Simulation summary

SG4 predicts that the (11-20) surface of MgCd2STe2 [P3m1] (11.0 Å film) has an ionisation energy of 5.41 eV.
LDA predicts that a free-standing 2D crystal of Mo$_{4}$Te$_{5}$Se$_{2}$S (remark: doubtful) has an ionisation energy of 5.24 eV.
PBEsol gives the (11$\bar{2}$0) surface of SrGaSiH [P3m1, trigonal] (thickness t = 8.3 Å) an ionisation energy of 4.06 eV.
PBEsol predicts that the (110) surface of PbSn2SSe2 [I4/mmm] (11.8 Å film) has an ionisation energy of 4.08 eV.
r2SCAN predicts that the (001) surface of BiGaO$_{3}$ [P2$_{1}$/c, monoclinic] (thickness t = 7.5 Å) has an ionisation energy of 6.06 eV.
r2SCAN+D3(BJ) gives a free-standing 2D crystal of AgNCO [P2$_{1}$/m, monoclinic] (layer count 1) an ionisation energy of 7.29 eV.
WC gives the (0001) surface of BiAs$_{3}$ [R$\bar{3}$m, rhombohedral] (thickness t = 3.7 Å) an ionisation energy of 5.19 eV.
PBEsol predicts that the (11$\bar{2}$0) surface of SnZrBr$_{6}$ [R$\bar{3}$, rhombohedral] (thickness t = 13.6 Å) (remark: doubtful: the cells may differ in a second way, such as a distortion that only some of them made, so their differences needn't come from the stated change) has an ionisation energy of 6.72 eV.
mTASK gives the (010) surface of Bi$_{3}$PS$_{3}$ [P2$_{1}$/m, monoclinic] (thickness t = 10.2 Å) an ionisation energy of 4.54 eV.
HSEsol gives the (100) surface of CuBiSF$_{2}$ [Cmcm, orthorhombic] (thickness t = 5.8 Å) an ionisation energy of 7.11 eV.
MVS predicts that the (010) surface of Sr2FeO3 [Immm] (7.6 Å film) has an ionisation energy of 1.76 eV.
HSE06 predicts that the (100) surface of RbNaO [P4/nmm, tetragonal] (thickness t = 10.1 Å) has an ionisation energy of 2.98 eV.
LDA predicts that the (101) surface of Ca$_{3}$Al$_{2}$O$_{6}$ [I4/mmm, tetragonal] (thickness t = 3.6 Å) has an ionisation energy of 5.83 eV.
r2SCAN predicts that the (001) surface of LaBrI2 [P21/m] (15.0 Å film) has an ionisation energy of 6.83 eV.
r2SCAN+rVV10 predicts that the (010) surface of FrRbCu2Te2 [Cm] (8.7 Å film) has an ionisation energy of 4.08 eV.
LDA predicts that the (100) surface of CdO [I4/mcm, tetragonal] (thickness t = 7.6 Å) has an ionisation energy of 5.41 eV.
TASK gives the (100) surface of Al$_{3}$PAs$_{2}$ [I$\bar{4}$m2, tetragonal] (thickness t = 7.9 Å) an ionisation energy of 5.86 eV.
optB88-vdW gives a (010)-oriented slab of LaPTe (thickness: approx. 8 Å, indexing: ordered cell) an ionisation energy of 4.45 eV.
LDA predicts that the (100) surface of CaTl$_{2}$Br$_{4}$ [C2/m, monoclinic] (thickness t = 12.2 Å) has an ionisation energy of 6.46 eV.
PBEsol predicts that the (11-20) surface of RbScHgBr6 [P312] (7.1 Å film) has an ionisation energy of 7.01 eV.
HLE16 gives the (11$\bar{2}$0) surface of LiAgC$_{2}$ [P$\bar{6}$m2, hexagonal] (thickness t = 3.8 Å) an ionisation energy of 7.44 eV.
HSE06 predicts that the (11$\bar{2}$0) surface of SrAlSiH [P3m1, trigonal] (thickness t = 12.6 Å) has an ionisation energy of 4.31 eV.
PBEsol gives the (001) surface of FrVTe$_{2}$ [C2/c, monoclinic] (thickness t = 11.3 Å) an ionisation energy of 3.91 eV.
HISS predicts that the (010) surface of Tl$_{5}$BiTe$_{4}$ [C2/m, monoclinic] (thickness t = 9.0 Å) has an ionisation energy of 4.72 eV.
r2SCAN predicts that the (10$\bar{1}$0) surface of Ag$_{3}$AuSe$_{2}$ [R32, rhombohedral] (thickness t = 4.2 Å) has an ionisation energy of 5.40 eV.
HISS gives the (010) surface of CdZn4S2Te3 [Cm] (8.3 Å film) an ionisation energy of 6.39 eV.
r2SCAN+SOC predicts that the (11$\bar{2}$0) surface of MgPb$_{2}$Sn$_{2}$S$_{5}$ [R3m, rhombohedral] (thickness t = 4.0 Å) has an ionisation energy of 5.11 eV.
HSE06 predicts that the (010) surface of Pb$_{5}$S$_{2}$SeTe$_{2}$ [Imm2, orthorhombic] (thickness t = 6.2 Å) has an ionisation energy of 4.70 eV.
In experiments on InP (F-43m), the ionisation energy is 5.65 eV ((100) face, cleaned and annealed surface, UV photoemission). HSE12s gives the (100) surface of InP [P4$_{2}$/mnm, tetragonal] (thickness t = 7.2 Å) an ionisation energy of 5.68 eV.
HISS predicts that a free-standing 2D crystal of Hf$_{2}$SnS$_{5}$Se [Cm, monoclinic] (layer count 1) has an ionisation energy of 7.29 eV.
r2SCAN+D4 predicts that the (010) surface of In$_{2}$Ga$_{3}$AsSb$_{4}$ [Imm2, orthorhombic] (thickness t = 6.6 Å) has an ionisation energy of 4.65 eV.
vdW-DF3-opt1 predicts that a (100)-oriented slab of CsAgBr$_{2}$ (thickness: approx. 10 Å) has an ionisation energy of 5.52 eV.